formula, space group, case, functional, remark, result
γ-BiB3O6, "P21/c, no. 14", "bismuth vacancy, at the defect's most favorable μ limit", r²SCAN with HSE06 band edges, -, formation energy with Fermi level at valence band top (charge +1) 2.85 eV; formation energy with Fermi level at valence band top (charge -2) 7.21 eV; formation energy with Fermi level at valence band top (charge -3) 9.18 eV
CoGeTe, "Pbca, no. 61", iodine incorporated on the tellurium sublattice, r²SCAN with HSE06 band edges, -, transition level above valence band (+1/0) 0.78 eV; transition level below conduction band (+1/0) 0.01 eV
monoclinic HfO2, P21/c, S on O's site next to interstitial H, hybrid DFT (HSE06), a level of S_O–H_i may be missing, metastable transition level above valence band (+4/+3) 0.50 eV; metastable transition level below conduction band (+4/+3) 5.18 eV; metastable transition level above valence band (+3/+2) 2.31 eV; metastable transition level below conduction band (+3/+2) 3.38 eV; metastable transition level above valence band (+2/+1) 1.35 eV; metastable transition level below conduction band (+2/+1) 4.34 eV
Sc2S1.5Se1.5, "Fddd, no. 70", random solid solution, DFT (r2SCAN), -, energy of formation -2.08 eV/atom
Gd3GaO6, "Cmc21, no. 36", "(010) surface plane, 2 O termination above O and 3 Gd, from the bulk band edges", hybrid DFT (HSE06), -, electron affinity 1.50 eV
BaCuSF, "P4/nmm, no. 129", "sulfur on the fluorine site, at the defect's most favorable μ limit", r²SCAN with HSE06 band edges, further charges may be stable, formation energy with Fermi level at valence band top (charge 0) 3.28 eV; formation energy with Fermi level at valence band top (charge -1) 3.44 eV
MgTiIrAl, "F-43m, no. 216", "(100) surface plane, half a layer of TiAl termination above MgIr, from the bulk band edges", DFT (r2SCAN), -, electron affinity 2.78 eV
Ba2ScInS5, "Cmc21, no. 36", "(100) surface plane, Ba2ScInS5 termination above Ba2ScInS5", r²SCAN+rVV10, -, tensile surface stress averaged over directions 0.1 N/m
Ba4ZrN4, "P-1, no. 2", "(011) surface plane, Ba termination above Ba and N", DFT (r2SCAN), "The ionisation energy lies outside the usual range, so it may be wrong", surface energy 0.54 J/m2
Sr2GaWO6, "P21/c, no. 14", "(100) surface plane, half a layer of Ga termination above O, from the bulk band edges", r²SCAN+U, -, electron affinity 2.54 eV
sodalite-type Ca4Al6O13, -, "oxygen vacancy, site 2a: 0 0 0", r²SCAN with HSE06 band edges, further charges may be stable, emission width at 300 K (hole capture at charge 0) 0.53 eV
SrCu, "P63/mmc, no. 194", -, r²SCAN+rVV10, -, nearest neighbours (Cu–Cu) 2.47 Å; nearest neighbours (Sr–Cu) 3.17 Å